The (001) surface of AgAl (Pmmn, #59) (9.4 Å thick) was studied in TM (remark: doubtful), where its DOS within ~0.2 eV of E_F equals 0.442 states/eV per atom. The (110) surface of Ba2CaFeO6 (Fm-3m, #225) (11.5 Å thick) was studied in BEEF-vdW, where its DOS within ~0.2 eV of E_F equals 0.415 states/eV per atom, its near-E_F spin polarization equals -98.01 % and its maximum site-projected spin moment equals 2.279 μ_B. Within r2SCAN meta-GGA, RuAgF6 (R-3, #148) is found to have a maximum site-projected spin moment of 2.101 μ_B. Within DFT (PBEsol), Ti incorporated on the Ta sublattice in SmTaO4 (P2/c, #13) (1 of 4 replaced) is found to have a computed energy of the lowest unoccupied state relative to the highest occupied state of 0.000 eV. Within r2SCAN-L, PtIn (Pm-3m, #221) is found to have a computed band gap of 0.00 eV. Sc incorporated on the Ta sublattice (site 3 of 3) in Ta5Ru3 (P4/mmm, #123) (1 of 20 replaced) was studied in r2SCAN meta-GGA, where its DOS within ~0.4 eV of E_F equals 0.830 states/eV per atom. Ca2YCu2 (P4/mbm, #127) was studied in HSE06 hybrid DFT, where its DOS within ~0.4 eV of E_F equals 0.572 states/eV per atom. A (110) film of MnNi2Al3 (thickness ~8 Å, Ga replacing the outermost Al atoms) was studied in HSEsol, where its E_vac − E_F equals 4.84 eV. Within HSE06 hybrid DFT, a neutral missing Cd atom (next to 6 Te) in Pb2CdSeTe2 (C2/m, #12) (36-atom supercell) is found to have a computed energy of the lowest unoccupied state relative to the highest occupied state of 0.000 eV. Y2SiSe (P4/mmm, #123) was studied in HSE06 hybrid DFT, where its DOS within ~0.4 eV of E_F equals 0.173 states/eV per atom. Ga incorporated on the Si sublattice (site 2 of 2) in ordered Sn1.5Si1.5N4 (C2, #5) (1 of 6 replaced) was studied in r2SCAN+rVV10, where its computed maximum bandgap in the neighbourhood of the Fermi energy equals 1.536 eV and its computed energy of the lowest unoccupied state relative to the highest occupied state equals 0.000 eV. Within BEEF-vdW, the (100) surface of LaTaGe (P4/nmm, #129) (6.1 Å thick) is found to have a DOS within ~0.2 eV of E_F of 1.270 states/eV per atom. SnGe6SeS4Te2 (Imm2, #44) was studied in PET-OMat-S (machine-learned potential) (remark: doubtful: the cell and its end members may not have kept one structure), where its mixing enthalpy with respect to Imm2 SnGe6Se5Te2 and Imm2 SnGe6S5Te2 equals 6.239 meV per atom. Within DFT (PBEsol), the (10-11) surface of WPd4 (R-3m, #166) (9.5 Å thick) is found to have a computed band gap of 0.00 eV. Within DFT (PBEsol), P substituting for C (next to 4 Si) in SnSi5C6 (C222) (1 in 12) (remark: doubtful) is found to have a substitution energy of 1.58 eV. Si incorporated on the B sublattice (4-fold site) in B2NP (Pmn2_1, #31) (1 of 32 replaced) was studied in r2SCAN meta-GGA, where its a-axis lattice constant equals 2.894 Å, its b-axis lattice constant equals 5.118 Å, its unit-cell edge length c equals 4.757 Å, its mean separation between the doped site and its nearest neighbour (NN) equals 1.730 Å and its relative variation of the volume per atom equals 1.754 %. Within rMS-RPBEl, a neutral Zr self-interstitial in Zr4Bi3 (I-43d, #220) (Zr-rich limit, 28-atom supercell) (remark: doubtful: it includes the strain energy of another functional's geometry) is found to have an E_f of 2.53 eV. Within r2SCAN+D4, the (10-11) surface of Ag3Cu2 (R-3m, #166) (12.0 Å thick) is found to have an E_vac − E_F of 4.21 eV. A sheet of GeC (P2/m, #10) (2-layer stack) was studied in HSE06+D3(BJ), where its electron affinity χ equals 4.26 eV. CuZnBi (F-43m) was studied in DFT-LDA, where its computed band gap equals 0.00 eV. Neutral Pt on the Al site (site 2 of 2) in NbPt12Al3 (P4/mmm, #123) (relative to the pure elements, supercell of 32 atoms) was studied in r2SCAN+SOC (remark: doubtful: it includes the strain energy of another functional's geometry), where its E_f equals 3.08 eV. Within r2SCAN meta-GGA, Se incorporated on the Te sublattice (5-fold site) in a sheet of InSbTe2 (1 of 16 replaced) is found to have a DOS within ~0.4 eV of E_F of 0.282 states/eV per atom. Within DFT (PBEsol), S substituting for Cl in CsVCl6 (F-43m) (1 in 24) is found to have a total spin magnetic moment of the cell of 1 μ_B and a maximum site-projected spin moment of 0.242 μ_B. Within HSE03+SOC, the (10-11) surface of hcp Sn (10.2 Å thick) (remark: doubtful: it includes the strain energy of another functional's geometry) is found to have a surface energy σ of 0.34 J/m². When Sn (phase not stated) is measured, the mean surface energy is 0.685 J/m² (at high temperature, zero creep). Within r2SCAN+rVV10, Ag4TiSiTe6 (Cm, #8) (remark: doubtful: it includes the strain energy of another functional's geometry) is found to have a formation energy from the elements of -0.18 eV per atom. P incorporated on the Al sublattice in chalcopyrite AgAlSe2 (I-42d, #122) (1 of 8 replaced) was studied in r2SCAN meta-GGA, where its substitution energy equals 3.99 eV. Neutral S on the Se site in SnPtS3Se (C2/m, #12) (48-atom supercell) was studied in HSE06 hybrid DFT, where its average outward displacement of the defect's nearest neighbors equals -0.021 Å and its largest atomic shift in the host crystal equals 0.032 Å. Within DFT (PBEsol), Zr5GaCdIn (Ima2) is found to have an atomic volume of 20.8 A^3/atom. Within DFT (PBEsol), the (101) surface of AuAg2S2 (I4/mmm, #139) (3.6 Å thick) is found to have an E_vac − E_F of 5.76 eV. Within HSE06 hybrid DFT, a (11-20) film of LiYbPb (thickness ~10 Å, Ag replacing the outermost Li atoms) (remark: doubtful: this k-mesh is coarse for a metal) is found to have an E_vac − E_F of 3.78 eV. Within r2SCAN+D3(BJ), a sheet of Hf4VS8Se2 (Cm) (2 layers) is found to have a total magnetic moment per atom of 0.07 μB/atom. Within DFT (PBEsol), Co3PdNi2 (P-6m2, #187) is found to have a B_0 of 225 GPa.